formula; symmetry; functional; calculated density [g cm⁻³]; mean nearest-neighbor separation [Å]; lattice constant a [Å]; lattice constant c [Å]; mean bond length between the Sn site and its 6 nearest neighbours [Å]
HfS4Se2Sn2; #164; r2SCAN+D3(BJ); 5.440; 2.594; 3.699; 18.08; 2.629